First-principles data

Crystal  Space group  Case  Theory  Remark  V/N [A^3/atom]
MgCd2Te3  Cc  -0.5% uniaxial strain along [010]  MACE-MPA-0 (machine-learned potential)  -  36
SbTeSe3  P21/m  under 3 GPa pressure  PBEsol  doubtful: the cell's symmetry or starting geometry may have kept it from a lower structure  26